Simulation summary

Formula  System  Method  Remark  Result
hydrogen interstitial (H_i) in a-In-W-Zn-O with In:W:Zn = 3:1:2  structure 3, 155 atoms per cell  HSE06 + transition-state theory with r²SCAN prefactors  a learned potential made the glass; the activation energy is too high, to judge by measurements on In-Ga-Zn oxides  log₁₀(D / cm² s⁻¹) in charge state +1 at 100 °C -18.3; log₁₀(D / cm² s⁻¹) in charge state +1 at 200 °C -14.6; log₁₀(D / cm² s⁻¹) in charge state +1 at 300 °C -12.3; log₁₀(D / cm² s⁻¹) in charge state +1 at 400 °C -10.7
amorphous indium zinc oxide (In:Zn = 2:1 in atomic ratio) with interstitial hydrogen  structure 4, 168 atoms per cell  r²SCAN + transition-state theory  a learned potential made the glass; the activation energy is too high, to judge by measurements  log₁₀(D / cm² s⁻¹) in charge state +1 at 100 °C -18.4; log₁₀(D / cm² s⁻¹) in charge state +1 at 200 °C -14.9; log₁₀(D / cm² s⁻¹) in charge state +1 at 300 °C -12.6; log₁₀(D / cm² s⁻¹) in charge state +1 at 400 °C -11.0
V_O in a-In-Ga-Zn-O (In:Ga:Zn = 3:1:2)  structure 3, 168 atoms per cell  HISS + transition-state theory with r²SCAN prefactors  a learned potential made the glass; not checked against measurements; corrected for the glass's own relaxation  log10 D (cm²/s) at 100 °C, E$_F$ at the CBM, with trapping in charge state 0 -22.1; log10 D (cm²/s) at 200 °C, E$_F$ at the CBM, with trapping in charge state 0 -17.7; log10 D (cm²/s) at 300 °C, E$_F$ at the CBM, with trapping in charge state 0 -14.8
amorphous gallium zinc oxide (Ga:Zn = 2:1 in atomic ratio) with interstitial hydrogen  structure 8, 168 atoms per cell  HISS + transition-state theory with r²SCAN prefactors  a learned potential made the glass; the activation energy is too high, to judge by measurements  log10 D (cm²/s) at 100 °C, E$_F$ at the CBM, with trapping in charge state -1 -28.1; log10 D (cm²/s) at 200 °C, E$_F$ at the CBM, with trapping in charge state -1 -22.3; log10 D (cm²/s) at 300 °C, E$_F$ at the CBM, with trapping in charge state -1 -18.5; log10 D (cm²/s) at 400 °C, E$_F$ at the CBM, with trapping in charge state -1 -15.9
V_O in a-In-Ga-Zn-O (In:Ga:Zn = 3:2:1)  sample average  HSE06 (relaxed in HSE06) + transition-state theory with r²SCAN prefactors  a learned potential made the glass; not checked against measurements  log₁₀(D / cm² s⁻¹) in charge state +2 at 100 °C -19.8
amorphous indium zinc oxide (In:Zn = 1:3 in atomic ratio) with interstitial hydrogen  structure 3, 153 atoms per cell  r²SCAN + transition-state theory  a learned potential made the glass; the activation energy is too high, to judge by measurements  log₁₀(D / cm² s⁻¹) in charge state +1 at 100 °C -19.9
interstitial H in amorphous In-Ga-Sn oxide (In:Ga:Sn = 4:1:1)  155-atom sample no. 4  HSE06 + transition-state theory with r²SCAN prefactors  a learned potential made the glass; the activation energy is too high, to judge by measurements on In-Ga-Zn oxides  log₁₀(D / cm² s⁻¹) in charge state +1 at 100 °C -21.0; log₁₀(D / cm² s⁻¹) in charge state +1 at 200 °C -16.7; log₁₀(D / cm² s⁻¹) in charge state +1 at 300 °C -13.9; log₁₀(D / cm² s⁻¹) in charge state +1 at 400 °C -12.0
interstitial H in amorphous Ga2O3  180-atom sample no. 8  DD-PBE0 + transition-state theory with r²SCAN prefactors  a learned potential made the glass; the activation energy is too high, to judge by measurements  log10 D (cm²/s) at 100 °C, E$_F$ at the CBM, with trapping in charge state -1 -30.0; log10 D (cm²/s) at 200 °C, E$_F$ at the CBM, with trapping in charge state -1 -24.0; log10 D (cm²/s) at 300 °C, E$_F$ at the CBM, with trapping in charge state -1 -20.1; log10 D (cm²/s) at 400 °C, E$_F$ at the CBM, with trapping in charge state -1 -17.4
amorphous indium tin oxide (In:Sn = 9:1 in atomic ratio) with interstitial hydrogen  structure 4, 153 atoms per cell  r²SCAN + transition-state theory  a learned potential made the glass; the activation energy is too high, to judge by measurements on In-Ga-Zn oxides  log₁₀(D / cm² s⁻¹) in charge state +1 at 100 °C -17.7; log₁₀(D / cm² s⁻¹) in charge state +1 at 200 °C -14.5; log₁₀(D / cm² s⁻¹) in charge state +1 at 300 °C -12.5; log₁₀(D / cm² s⁻¹) in charge state +1 at 400 °C -11.0
amorphous indium tin oxide (In:Sn = 5:1 in atomic ratio) with interstitial hydrogen  sample average  HSE06 + transition-state theory with r²SCAN prefactors  a learned potential made the glass; the activation energy is too high, to judge by measurements on In-Ga-Zn oxides  log₁₀(D / cm² s⁻¹) in charge state +1 at 100 °C -19.3; log₁₀(D / cm² s⁻¹) in charge state +1 at 200 °C -15.6; log₁₀(D / cm² s⁻¹) in charge state +1 at 300 °C -13.1; log₁₀(D / cm² s⁻¹) in charge state +1 at 400 °C -11.4
oxygen vacancy (V_O) in amorphous indium gallium oxide with In:Ga = 1:5  structure 7, 180 atoms per cell  HSE06 + transition-state theory with r²SCAN prefactors  a learned potential made the glass; not checked against measurements  log₁₀(D / cm² s⁻¹) in charge state +2 at 100 °C -19.1; log₁₀(D / cm² s⁻¹) in charge state +2 at 200 °C -15.7
amorphous indium gallium oxide (In:Ga = 1:1 in atomic ratio) with interstitial hydrogen  structure 4, 180 atoms per cell  HISS + transition-state theory with r²SCAN prefactors  a learned potential made the glass; the activation energy is too high, to judge by measurements  log₁₀(D / cm² s⁻¹) in charge state +1 at 100 °C -19.5; log₁₀(D / cm² s⁻¹) in charge state +1 at 200 °C -15.6; log₁₀(D / cm² s⁻¹) in charge state +1 at 300 °C -13.1; log₁₀(D / cm² s⁻¹) in charge state +1 at 400 °C -11.4
H interstitial in amorphous InGaZnO$_4$ (cooling rate 270 K/ps)  structure 5, 168 atoms per cell  DD-PBE0 + transition-state theory with r²SCAN prefactors  a learned potential made the glass; the activation energy is too high, to judge by measurements  log₁₀(D / cm² s⁻¹) in charge state +1 at 100 °C -14.0; log₁₀(D / cm² s⁻¹) in charge state +1 at 200 °C -11.5; log₁₀(D / cm² s⁻¹) in charge state +1 at 300 °C -9.9; log₁₀(D / cm² s⁻¹) in charge state +1 at 400 °C -8.7
hydrogen interstitial (H_i) in a-In-Ga-Zn-O with In:Ga:Zn = 1:4:1  sample average  DD-PBE0 + transition-state theory with r²SCAN prefactors  a learned potential made the glass; the activation energy is too high, to judge by measurements  log10 D (cm²/s) at 100 °C, E$_F$ at the CBM, with trapping in charge state -1 -25.4
interstitial H in amorphous In-Ga-Zn oxide (In:Ga:Zn = 1:1:4)  156-atom sample no. 5  HSE06 (relaxed in HSE06) + transition-state theory with r²SCAN prefactors  a learned potential made the glass; the activation energy is too high, to judge by measurements  log₁₀(D / cm² s⁻¹) in charge state +1 at 100 °C -17.8; log₁₀(D / cm² s⁻¹) in charge state +1 at 200 °C -14.1; log₁₀(D / cm² s⁻¹) in charge state +1 at 300 °C -11.7; log₁₀(D / cm² s⁻¹) in charge state +1 at 400 °C -10.0